1. monoclinic ReMo₂WB₈ (space group Pm): RPA@r²SCAN energy of mixing from MoWB4 and ReMoB4 in the R3m structure -3.295 meV/atom